Q: What does ωB97X-D3(BJ) give for the precursor complex for gas-phase protolysis, Mo(N(CH₃)₂)4 + HCOOH → Mo(N(CH₃)₂)3(HCOO) + HN(CH₃)₂ (singlet spin state)?
A: The entropy relative to the separated reactants at 298 K and 1 bar is -155.9 J/(mol K) and the q_Hirshfeld (first reactant fragment) is 0.12 e.

Task: estimate the ωB97X-D3(BJ) result for the pre-reactive complex in the gas-phase reaction of ZrCl₄ with (CH₃)₂NNH₂ forming Zr(CH₃N(CH₃)NH)Cl₃ and HCl (singlet spin state).
Answer: entropy relative to the separated reactants at 298 K and 1 bar -175.1 J/(mol K) and q_Hirshfeld (first reactant fragment) -0.41 e

Task: estimate the ωB97X-D3(BJ) result for the product complex of the gas-phase protolysis Ru(CH2CHCH2)2(cod) + HCl → Ru(CH2CHCH2)(cod)Cl + CH3CHCH2 (singlet; cod: 1,5-cyclooctadiene).
Answer: entropy relative to the separated reactants at 298 K and 1 bar -127.3 J/(mol K) and q_Hirshfeld (first reactant fragment) 0.28 e

Q: What does ωB97X-D3(BJ) give for the reactant complex of the gas-phase abstraction Ti(CH3CH(CH3)O)4 + OH → Ti(CH3CH(CH2)O)(CH3CH(CH3)O)3 + H2O (S = 1/2)?
A: The entropy relative to the separated reactants at 298 K and 1 bar is -122.6 J/(mol K), the Ti···O separation in the additional bonding contact between the reactants is 1.83 Å, the Ti-O Mayer bond order (extra bond between the reactants) is 1.07, the q_Hirshfeld (first reactant fragment) is 0.22 e and the summed atomic spin populations Σρ_spin of the reactant 1 fragment is 1.00.

Q: What does ωB97X-D3(BJ) give for the pre-reactive complex in the gas-phase insertion reaction of AlH(CH₃)₂ with GeH₂ to give Al(GeH₃)(CH₃)₂ (singlet spin state)?
A: The entropy relative to the separated reactants at 298 K and 1 bar is -170.2 J/(mol K), the Al···H separation in the additional bonding contact between the reactants is 1.76 Å, the Al-H Mayer bond order (extra bond between the reactants) is 0.42, the C···Ge separation in the additional bonding contact between the reactants is 2.17 Å, the C-Ge Mayer bond order (extra bond between the reactants) is 0.66 and the q_Hirshfeld (first reactant fragment) is 0.05 e.

Q: What does ωB97X-D3(BJ) give for the product complex of the gas-phase abstraction TaH3Cp2 + Br → TaH2Cp2 + HBr (S = 1/2)?
A: The entropy relative to the separated reactants at 298 K and 1 bar is -102.6 J/(mol K), the q_Hirshfeld (first reactant fragment) is 0.20 e and the summed atomic spin populations Σρ_spin of the reactant 1 fragment is 0.98.

Task: estimate the ωB97X-D3(BJ) result for an intermediate of the gas-phase ligand exchange Ru(dmpd)2 + AlCl3 → Ru(dmpd)Cl + Al(dmpd)Cl2 (singlet, with both the old and the new bonds; dmpd: 2,4-dimethylpentadienyl).
Answer: entropy relative to the separated reactants at 298 K and 1 bar -170.8 J/(mol K) and q_Hirshfeld (first reactant fragment) 0.29 e

Task: estimate the ωB97X-D3(BJ) result for an intermediate of the gas-phase abstraction MoO2Cl2 + GeH3 → MoO2Cl + GeH3Cl (multiplicity 2, with the old bond retained and the new bond formed).
Answer: entropy relative to the separated reactants at 298 K and 1 bar -139.1 J/(mol K), q_Hirshfeld (first reactant fragment) -0.29 e and summed atomic spin populations Σρ_spin of the reactant 1 fragment 0.97

Task: estimate the ωB97X-D3(BJ) result for the product complex for the gas-phase abstraction reaction ReCl₅ + CH₃ → ReCl₄ + CH₃Cl (quartet PES).
Answer: entropy relative to the separated reactants at 298 K and 1 bar -118.2 J/(mol K), q_Hirshfeld (first reactant fragment) -0.16 e and summed atomic spin populations Σρ_spin of the reactant 1 fragment 2.99

Q: What does ωB97X-D3(BJ) give for the reactant complex of the gas-phase oxidative addition MoI4 + N2H4 → Mo(NH2)2I4 (triplet)?
A: The entropy relative to the separated reactants at 298 K and 1 bar is -156.3 J/(mol K), the q_Hirshfeld (first reactant fragment) is -0.17 e and the summed atomic spin populations Σρ_spin of the reactant 1 fragment is 1.97.

Q: What does ωB97X-D3(BJ) give for the reactant complex of the gas-phase abstraction Al(CH3CH(CH3)O)(CH3)2 + H → Al(CH3CH(CH2)O)(CH3)2 + H2 (S = 1/2)?
A: The entropy relative to the separated reactants at 298 K and 1 bar is -94.2 J/(mol K), the Al···H separation in the additional bonding contact between the reactants is 1.60 Å, the Al-H Mayer bond order (extra bond between the reactants) is 0.95, the q_Hirshfeld (first reactant fragment) is 0.18 e and the summed atomic spin populations Σρ_spin of the reactant 1 fragment is 0.97.

Task: estimate the ωB97X-D3(BJ) result for the product-side complex in the gas-phase protolytic ligand exchange NiClI + HI → NiI₂ + HCl (on the triplet surface).
Answer: entropy relative to the separated reactants at 298 K and 1 bar -111.2 J/(mol K), q_Hirshfeld (first reactant fragment) 0.05 e and summed atomic spin populations Σρ_spin of the reactant 1 fragment 1.82